DFT results

## rhombohedral Al7 Pd2 Zr3 in R-3m
r²SCAN results
reflectance (450 nm): 52 %
reflectance (550 nm): 52 %
reflectance (633 nm): 53 %
reflectance (650 nm): 54 %

## orthorhombic Ga1 S2 Sc4 in Cmcm
r²SCAN results
reflectance (450 nm): 40 %
reflectance (550 nm): 47 %
reflectance (633 nm): 50 %
reflectance (650 nm): 49 %

## trigonal Ba1 Na8 Sr3 in P3m1
r²SCAN results
reflectance (450 nm): 75 %
reflectance (550 nm): 82 %
reflectance (633 nm): 83 %
reflectance (650 nm): 84 %

## SrPd2Zn5 in Immm
r²SCAN results
reflectance (450 nm): 71 %
reflectance (550 nm): 82 %
reflectance (633 nm): 83 %
reflectance (650 nm): 83 %

## tetragonal Fe1 Ru1 in P4/mmm
r²SCAN results
reflectance (450 nm): 63 %
reflectance (550 nm): 63 %
reflectance (633 nm): 64 %
reflectance (650 nm): 64 %

## hexagonal C1 In1 Y2 in P63/mmc
r²SCAN results
reflectance (450 nm): 37 %
reflectance (550 nm): 45 %
reflectance (633 nm): 50 %
reflectance (650 nm): 51 %

## tetragonal Ca1 Zn4 in I4/mmm
r²SCAN results
reflectance (450 nm): 76 %
reflectance (550 nm): 71 %
reflectance (633 nm): 72 %
reflectance (650 nm): 73 %

## monoclinic Au11 Cu1 Sr1 in C2/m
r²SCAN results
reflectance (450 nm): 47 %
reflectance (550 nm): 61 %
reflectance (633 nm): 70 %
reflectance (650 nm): 72 %

## orthorhombic Pd3 Sc2 Zr1 in Cmmm
r²SCAN results
reflectance (450 nm): 23 %
reflectance (550 nm): 45 %
reflectance (633 nm): 62 %
reflectance (650 nm): 63 %

## TeSe in I4/mmm
r²SCAN+rVV10 results
reflectance (450 nm): 90 %
reflectance (550 nm): 90 %
reflectance (633 nm): 90 %
reflectance (650 nm): 90 %

## tetragonal Rh4 Ta1 Zn3 in P4/mmm
r²SCAN results
reflectance (450 nm): 53 %
reflectance (550 nm): 54 %
reflectance (633 nm): 51 %
reflectance (650 nm): 51 %

## tetragonal Ga1 Rh2 Sn1 Sr1 in P4/nmm
r²SCAN results
reflectance (450 nm): 55 %
reflectance (550 nm): 53 %
reflectance (633 nm): 57 %
reflectance (650 nm): 58 %